bulk diffusion of Re in Rh by r²SCAN (remark: this method missed its lab check; not relaxed in its magnetic state) -> energy of the Re–vacancy pair on the Rh lattice sites above the Re ground-state configuration there 1.76 eV